| Compound | Case | Method | Remark | Energy of the final state relative to the neutral dangling bond alone and HCl in the gas [eV] |
|---|---|---|---|---|
| threefold-coordinated Ge atom bonded to two Ge and one O, close to the SiO2/Ge(001) interface | 0.6 Å into the Ge from interface 1, total charge 0, reaction: Ge• + HCl → Ge-Cl + H | r2SCAN+rVV10 | one path at one site in one model; the released atom ends up bonded, not free; an end point may not be fully relaxed; may include a change elsewhere in the stack; not checked against measurements | 0.75 |
| a Ge dangling bond (backed by three Ge) near the interface of GeO2 on Ge(001) | 1.5 Å into the Ge from interface 2, total charge 0, reaction: Ge• + HCl → Ge-Cl + H | HISS | one path at one site in one model; the released atom ends up bonded, not free; an end point may not be fully relaxed; not checked against measurements | 1.40 |